Compound  Case  Functional  Remark  Result
V adatom on porous free-standing graphene lacking one six-atom ring, with 6 in-plane O atoms taking the place of the rim atoms  -  RPBE on r2SCAN+rVV10 geometries  the same calculation in r2SCAN+rVV10 missed its lab check  E_bind at the most favourable binding site, free-atom reference, positive when bound 2.59 eV; ΔE_min (ref. adatom on pristine sheet) -1.93 eV
Si at the coincidence interface of Ir(111) with O-terminated α-quartz SiO2(0001)  substituting for Ir 0.2 Å from the interface plane, towards the SiO2, one solute atom per 0.83 nm², matched at 13:4 surface cells, rotated by 13.9°, SiO2 strained by -0.4% and -0.4%  r2SCAN  not checked against measurements; an idealized interface, with no sites tried inside the SiO2; the partner has distorted; a lower, rearranged form isn't counted  segregation energy relative to a substitutional site in bulk Ir (negative = favorable segregation) -2.17 eV